compound; space group; case; theory; lower wavelength bound of a waveguide's anomalous-dispersion regime [nm]
KInTe₂; I4/mcm; -; MPB, on r2SCAN+rVV10 with the gap of HSE06; 834
Zn₃In₂S₆; R3; -; MPB, on r2SCAN+rVV10 with the gap of HSE06; 735
ordered ZnSe₀.₂₅S₀.₇₅; R3m; -; MPB, on r2SCAN+rVV10 with the gap of HSE06; 678
monoclinic SrBiO₃; -; -; MPB, on r2SCAN with the gap of HSE06; 1151
SrCaTi₂O₆; Cmcm; -; MPB, on r2SCAN with the gap of HSE06; 689
defect chalcopyrite HgIn₂Te₄; I4̄; -; MPB, on r2SCAN+rVV10 with the gap of HSE06; 1151
bixbyite lutetium oxide; -; -; MPB, on r2SCAN with the gap of HSE06; 557
SrPbGeO₄; P2₁2₁2₁; -; MPB, on r2SCAN with the gap of HSE06; 710
Sr₂GaTaO₆ (strontium gallium tantalate); I4/m; -; MPB, on r2SCAN with the gap of HSE06; 575
cubic double perovskite barium magnesium tungstate; -; gap: G0W0; MPB, on r2SCAN with the gap of G0W0@r2SCAN; 605
Zn₃BeTe₄; P4̄3m; -; MPB, on r2SCAN with the gap of HSE06; 716
HgZn3Te4; Pmn21; -; MPB, on r2SCAN+rVV10 with the gap of HSE06; 915
calcium ferrite-type strontium indate; -; -; MPB, on r2SCAN with the gap of HSE06; 659
Pb2ZrTiO6; P4mm; -; MPB, on r2SCAN with the gap of HSE06; 627
KLa₂NbO₆; C2/m; -; MPB, on r2SCAN with the gap of HSE06; 608
K₂AuBi; Cmcm; -; MPB, on r2SCAN+rVV10 with the gap of HSE06; 982
K₂Ca₂Si₂O₇; P3̄1m; -; MPB, on r2SCAN with the gap of HSE06; 620
AgZn₂InTe₄; I4̄; -; MPB, on r2SCAN with the gap of HSE06; 1201
zincblende aluminum arsenide; -; -; MPB, on r2SCAN with the gap of HSE06; 662
Mg3MoN4; Pmn21; -; MPB, on r2SCAN with the gap of HSE06; 664
BaIn₂Te₄; Cccm; -; MPB, on r2SCAN+rVV10 with the gap of HSE06; 838
Sr6Nb2O11; P1; -; MPB, on r2SCAN with the gap of HSE06; 642
K₂CN₂ (potassium cyanamide); C2/m; -; MPB, on r2SCAN+rVV10 with the gap of HSE06; 761
Sr₃CaTi₄O₁₂; Im3̄m; -; MPB, on r2SCAN with the gap of HSE06; 691